Calculated properties

When Ba2Ag6AuZn (C2/m) is calculated with DFT-r2SCAN, the shortest Ag–Zn distance is 2.59 Å, the shortest Ag–Au distance is 2.79 Å and the shortest Ba–Ag distance is 3.39 Å. We ran r2SCAN + spin-orbit coupling on Ba4Te3Br2 (C2/m) and found that its valence-band spin splitting Δv is 0.00 meV, its α (VB spin splitting) is 0.00 eV Å, its conduction band spin-splitting energy is 0.00 meV and its SOC-induced spin-splitting parameter α (conduction band) is 0.00 eV Å.